H interstitial near the amorphous Y2O3/amorphous SiO2 interface, 3.9 Å deep in the amorphous SiO2 measured from interface #1, number of bonds: 1 to O for charge +1 e, 1 to Si for charge -1 e | r²SCAN (remark: one site in one model; a metastable level in HSE06; its depth differs with its charge; the same calculation in HSE06 missed its lab check) | transition level above valence band of amorphous Y2O3 (0/-1) 1.55 eV